| crystal | symmetry | system | functional | remark | result |
|---|---|---|---|---|---|
| tetragonal Zr2Pd2GaSb | I-42d | calculated at 300 K | r2SCAN | - | intragranular κ_lat along the a axis (grain size 100 nm) 6.7 W/mK; intragrain lattice thermal conductivity along b for a grain size of 100 nm 6.7 W/mK; intragranular κ_lat along the c axis (grain size 100 nm) 6.2 W/mK |
| alpha-AgGaO2 | R-3m | electrons | HSE06 + spin-orbit coupling | - | max. power factor/τ (T = 300 K) 2.7 ×10¹⁰ W/(m K² s); max. power factor/τ (T = 600 K) 7.5 ×10¹⁰ W/(m K² s); max. power factor/τ (T = 900 K) 14 ×10¹⁰ W/(m K² s) |
| orthorhombic Y3BiO6 | Cmc21 | holes | HSE06 + spin-orbit coupling | - | Seebeck coefficient at 900 K and a carrier concentration of 1e+18 cm⁻³ 699 μV K⁻¹; Seebeck coefficient at 900 K and a carrier concentration of 1e+19 cm⁻³ 501 μV K⁻¹; Seebeck coefficient at 900 K and a carrier concentration of 1e+20 cm⁻³ 305 μV K⁻¹; Seebeck coefficient at 900 K and a carrier concentration of 1e+21 cm⁻³ 128 μV K⁻¹ |
| monoclinic BiInS | C2/m | calculated at 300 K | r2SCAN+rVV10 | - | frequency at which the normalised accumulated lattice thermal conductivity for 100 nm crystallites reaches 50% 34 1/cm; frequency at which the normalised accumulated lattice thermal conductivity for 100 nm crystallites reaches 90% 93 1/cm |
| rhombohedral CaGe(BO3)2 | R-3 | electron transport | r2SCAN + spin-orbit coupling | - | Seebeck coefficient at 600 K and a carrier concentration of 1e+18 cm⁻³ -660 μV K⁻¹; Seebeck coefficient at 600 K and a carrier concentration of 1e+19 cm⁻³ -462 μV K⁻¹; Seebeck coefficient at 600 K and a carrier concentration of 1e+20 cm⁻³ -268 μV K⁻¹; Seebeck coefficient at 600 K and a carrier concentration of 1e+21 cm⁻³ -91 μV K⁻¹ |
| monoclinic Sr2CaSnSe4 | P2/m | calculated at 600 K | r2SCAN+rVV10 | - | intragranular κ_lat along the a axis (grain size 100 nm) 1.0 W/mK; intragrain lattice thermal conductivity along b for a grain size of 100 nm 1.2 W/mK; intragranular κ_lat along the c axis (grain size 100 nm) 1.0 W/mK |
| tetragonal BiGaO2S | P4mm | - | r2SCAN | - | maximum polar-mode LO frequency ωLO 524 1/cm |
| tetragonal SnGe3 | P-4m2 | calculated at 300 K | r2SCAN | metallic, and in good metals electrons carry most of the heat; the lattice part leaves out scattering by electrons, so may be too high | lattice thermal conductivity along the a axis 32 W/mK; κL,b 32 W/mK; c-axis phonon thermal conductivity kph 28 W/mK |